{"formula": "clean (001)-oriented Si0.5Ge0.5 surface with a 2×1 surface unit cell", "case": "reaction PH3(g) → PH2* + H* (dissociative adsorption) at the two atoms of one dimer (bare Si and bare Si), surface supercell of 2.46 nm²", "xc": "RPBE//r2SCAN+rVV10", "remark": "not checked against measurements; one random arrangement of the alloy", "adsorption energy before reaction (negative if bound) [eV]": -0.74, "reaction energy (from the separated reactants to the product) [eV]": -1.66}
{"formula": "Cu (111), bare", "case": "(cyclopentadienyl)tris(dimethylamido)hafnium adsorbed on a full inhibitor layer of hexafluoroacetylacetone (enol) (bound by Hhfac → C5HO2F6* + ½ H2; 2.7 per nm²), less one molecule per cell,, supercell area of 1.48 nm²", "xc": "rev-vdW-DF2//r2SCAN+rVV10", "remark": "not checked against measurements; the inhibitors move aside, over an unknown barrier", "molecular adsorption energy (negative if bound) [eV]": -0.91}